{"compound": "trigonal CsLaSe2O8", "space_group": "P-3m1", "method": "PBEsol", "average electronic part of the relative permittivity": 2.643, "n_avg (long-wavelength limit, mean over directions)": 1.626, "optical birefringence (extraordinary minus ordinary)": -0.032}
{"compound": "trigonal ZrGe2O6", "space_group": "P-31m", "system": "under +4.5% shear between [11-20] and [0001]", "method": "LDA", "average electronic part of the relative permittivity": 4.613, "n_avg (long-wavelength limit, mean over directions)": 2.148}